formula & space group & theory & result \\
\hline
Sc2GeS & R-3m & DFT (r2SCAN) & rms Fermi velocity 5.69 10⁵ m/s; Drude plasma frequency for E ∥ a 3.09 eV; plasma frequency along the b axis 3.09 eV; plasma frequency along the c axis 2.55 eV \\
La2IrGa & P21/m & DFT (r2SCAN) & rms Fermi velocity 3.56 10⁵ m/s; Drude plasma frequency for E ∥ a 2.80 eV; plasma frequency along the b axis 3.90 eV; plasma frequency along the c axis 2.73 eV \\
Y4RuCd & #216 & DFT (r2SCAN) & rms Fermi velocity 1.12 10⁵ m/s; Drude plasma frequency for E ∥ a 0.98 eV; plasma frequency along the b axis 0.98 eV; plasma frequency along the c axis 0.98 eV \\
MgNiAl3 & #123 & DFT (r2SCAN) & rms Fermi velocity 8.52 10⁵ m/s; Drude plasma frequency for E ∥ a 7.90 eV; plasma frequency along the b axis 7.90 eV; plasma frequency along the c axis 3.99 eV \\
Ag2ZnAl & #25 & DFT (r2SCAN) & rms Fermi velocity 11.78 10⁵ m/s; Drude plasma frequency for E ∥ a 7.52 eV; plasma frequency along the b axis 8.40 eV; plasma frequency along the c axis 7.19 eV \\
Ba3PbBi2O9 & #12 & DFT (r2SCAN) & rms Fermi velocity 6.26 10⁵ m/s \\
Y2MgCu2 & #127 & DFT (r2SCAN) & rms Fermi velocity 3.52 10⁵ m/s \\
Ni4Ga3Ge & #146 & DFT (r2SCAN) & rms Fermi velocity 5.78 10⁵ m/s; Drude plasma frequency for E ∥ a 4.09 eV; plasma frequency along the b axis 4.09 eV; plasma frequency along the c axis 4.26 eV \\
V3C & #20 & DFT (r2SCAN) & rms Fermi velocity 2.86 10⁵ m/s; Drude plasma frequency for E ∥ a 2.40 eV; plasma frequency along the b axis 2.52 eV; plasma frequency along the c axis 3.29 eV \\
orthorhombic Ni2Ge & - & DFT (r2SCAN) & rms Fermi velocity 3.79 10⁵ m/s \\
Ti4Cd3 & #139 & DFT (r2SCAN) & rms Fermi velocity 4.00 10⁵ m/s; Drude plasma frequency for E ∥ a 3.81 eV; plasma frequency along the b axis 3.81 eV; plasma frequency along the c axis 3.32 eV \\
GaAl2C & P63/mmc & DFT (r2SCAN) & rms Fermi velocity 10.47 10⁵ m/s; Drude plasma frequency for E ∥ a 6.50 eV; plasma frequency along the b axis 6.50 eV; plasma frequency along the c axis 3.29 eV \\
Sc4SiN3 & #194 & DFT (r2SCAN) & rms Fermi velocity 6.28 10⁵ m/s; Drude plasma frequency for E ∥ a 3.95 eV; plasma frequency along the b axis 3.95 eV; plasma frequency along the c axis 1.56 eV \\
ScHfN2 & #166 & DFT (r2SCAN) & rms Fermi velocity 9.42 10⁵ m/s; Drude plasma frequency for E ∥ a 6.54 eV; plasma frequency along the b axis 6.54 eV; plasma frequency along the c axis 6.81 eV \\
ZrMoGe & Pnma & DFT (r2SCAN) & rms Fermi velocity 3.87 10⁵ m/s; Drude plasma frequency for E ∥ a 3.31 eV; plasma frequency along the b axis 2.51 eV; plasma frequency along the c axis 3.06 eV \\
LuNiGa2 & Cmcm & DFT (r2SCAN) & rms Fermi velocity 5.69 10⁵ m/s; Drude plasma frequency for E ∥ a 5.06 eV; plasma frequency along the b axis 4.02 eV; plasma frequency along the c axis 3.45 eV \\